{"formula": "Zr2WVC4", "case": "thin (11-20)-oriented layer, approx. thickness 8 Å, Ta instead of the outermost Zr", "xc": "DFT-r2SCAN", "remark": "doubtful: the cells may differ in a second way, such as a distortion that only some of them made, so their differences needn't come from the stated change", "DOS within ~0.2 eV of EF [states/eV per atom]": 0.330}
{"formula": "GeSeTe", "sg": "#12", "xc": "r²SCAN+D3(BJ)", "DOS within ~0.2 eV of EF [states/eV per atom]": 0.338}
{"formula": "(11-20) SrPdP surface", "sg": "#194", "case": "4.1 Å thick film", "xc": "DFT-PBEsol", "remark": "doubtful", "DOS within ~0.2 eV of EF [states/eV per atom]": 0.894}
{"formula": "Mn2Al", "sg": "#139", "xc": "DFT-PBEsol", "DOS within ~0.2 eV of EF [states/eV per atom]": 0.838, "avg. Fermi velocity vF [10⁵ m/s]": 2.264}